Within r²SCAN+rVV10, B₂H₆ over fluorinated rutile SnO₂(110) bearing F at 4.7 nm⁻² in terminal and 4.7 nm⁻² in bridging sites (molecular adsorption, coverage 0.78 nm⁻²) (remark: at best metastable, as a reacted form is lower in r2SCAN+rVV10) is found to have a shortest nonbonded distance from adsorbate H to surface F of 2.36 Å and a largest change in B-H bond length on adsorption of 0.003 Å. Within r²SCAN+rVV10, SiMe2(NMe2)2 adsorbed on fluorinated anatase TiO2(101), with 5.2 terminal F and 5.2 bridging F per nm² (molecular adsorption, coverage 0.86 nm⁻²) (remark: the gap nearly closes, so it's sensitive to the cell and method) is found to have a shortest nonbonded distance from adsorbate H to surface F of 2.35 Å, a largest change in Si-N bond length on adsorption of 0.035 Å and a largest change in Si-C bond length on adsorption of -0.021 Å. Within r²SCAN+rVV10, SiH(NMe2)3 adsorbed on Si(100)-(2×1), with one F on each dimer atom (coverage 0.85 per nm², intact) is found to have a shortest nonbonded distance from adsorbate H to surface F of 2.33 Å and a largest change in Si-H bond length on adsorption of 0.025 Å.